DFT results

HSE06+BSE run on AGS (space group R3m, no. 160), constrained to the AgAlS2 lattice finished: median energy of the optical transitions = 5.181 eV